We ran r²SCAN on Ba3 In1 N1 (C2/m, monoclinic) and found that its volume is 36.3 Å³/atom.
When Cu8Al7NbO16 (R-3m) is calculated with B3LYP, the energy of formation is -2.25 eV/atom.
When Ca5Sn2 (Cccm) is calculated with r²SCAN, the net moment is 0.00 μB/atom.
When interstitial H (H_i) in Al2 Co1 (Fd-3m, cubic) is calculated with r²SCAN, the binding energy of one added H atom is -0.02 eV, the volume that one added H atom takes up is 2.5 Å³ and the change of the cell's net moment with one H atom added is 0.00 μB.